formula; system; theory; remark; total energy relative to the favored structure with 3m site symmetry [eV]; average first-shell distance around oxygen [Å]; d_min(O–NN) [Å]; longest O nearest-neighbor bond length [Å]; displacement of the O atom from its ideal lattice site [Å]
heavily doped SiGe (F-43m) with 3.12% substitution of Si by O ([O] = 7.3×10²⁰ cm⁻³); ordered alloy, periodic array of neutral dopants, at the undoped r2SCAN lattice, lowest competing form, site symmetry mm2; r²SCAN; not checked against measurements; 0.04; 2.336; 1.911; 2.761; 0.64